{"compound": "cubic Ge7C", "space_group": "#215", "system": "nitrogen at the carbon position (NC), 1/4 substitution", "method": "DFT (PBE)", "remark": "doubtful: it includes the strain energy of another functional's geometry", "energy of substitution [eV]": -0.53}
{"compound": "Hf2TiZrO8", "space_group": "Amm2", "method": "vdW-DF-cx", "remark": "doubtful: it includes the strain energy of another functional's geometry", "alloy formation enthalpy from the Amm2 parent compounds Hf3ZrO8 and Ti3ZrO8 [meV/atom]": 21.40}
{"compound": "trigonal TaWMo(11-20) slab", "space_group": "#156", "system": "4.5 Å thick film", "method": "rev-vdW-DF2", "density of states within about 0.2 eV of the Fermi energy [states/eV per atom]": 1.206}
{"compound": "rhombohedral MgCd4Se5(11-20) slab", "space_group": "#160", "system": "4.4 Å thick film", "method": "DFT (PBE)", "conduction band minimum below the vacuum level [eV]": 3.81}
{"compound": "tetragonal PtAu", "space_group": "#123", "method": "DFT (PBEsol)", "remark": "doubtful", "density of states within about 0.4 eV of the Fermi energy [states/eV per atom]": 0.807}
{"compound": "monoclinic Rb2Mg8YLuSb8", "space_group": "#12", "method": "RPBE", "remark": "doubtful: it includes the strain energy of another functional's geometry", "alloy formation enthalpy from the P2/m parent compounds RbMg4LuSb4 and RbMg4YSb4 [meV/atom]": 0.216}
{"compound": "trigonal In2Ga6Se5S3", "space_group": "#156", "system": "cadmium at the gallium position (CdGa) (site 2 of 6), Cd doping level: 16.7%", "method": "hybrid DFT (HSE06)", "remark": "doubtful: the moment doesn't fit the electron count, so bands are partly filled on this k-mesh", "calculated maximum bandgap in the neighbourhood of the Fermi energy [eV]": 0.679, "calculated E_LUMO − E_HOMO [eV]": 0.000, "net μ_spin per cell [μ_B]": 0.625, "maximum spin magnetic moment on a single atom [μ_B]": 0.250}
{"compound": "B31 NiSi", "method": "DFT-LDA", "density of states within about 0.2 eV of the Fermi energy [states/eV per atom]": 0.257}
{"compound": "15R-ZnS", "space_group": "R3m", "system": "(11-20) surface, 7.6 Å film", "measured": "ZnS (phase not stated): electron affinity = 3.9 eV (300 K)", "method": "PBE+D3", "conduction band minimum below the vacuum level [eV]": 3.26}
{"compound": "trigonal In2SeS", "space_group": "#164", "method": "PET-OMat-S+D3(BJ) (machine-learned potential)", "bulk modulus K [GPa]": 32}
{"compound": "MoNi4", "space_group": "I4/m", "system": "(110) surface, 12.2 Å film", "method": "vdW-DF2", "vacuum work function [eV]": 4.43}
{"compound": "monoclinic BiSbSe2Te", "space_group": "#10", "system": "2D sheet, layer number N = 1", "method": "PBE+D3(BJ)", "ionization energy [eV]": 5.59}